{"compound": "RhRuFeGe", "space_group": "F-43m", "method": "HSE06", "net magnetic moment μ [Bohr magnetons per atom]": 1.25}
{"compound": "Pd3Mo", "space_group": "P6_3/mmc", "method": "HSE12s", "incompressibility [GPa]": 230}